At the r2SCAN level, PdTlTe in Pnma shows a V/N of 28.7 Å^3/atom. According to r2SCANh, UInBa₂S₆ in P2₁/c has a V/N of 26.3 Å^3/atom.